Calculated properties

barium indium fluoride (BaIn<sub>2</sub>F<sub>8</sub>) (C2/m) was studied in r2SCAN, where its cell volume per atom equals 12.9 Å³/atom.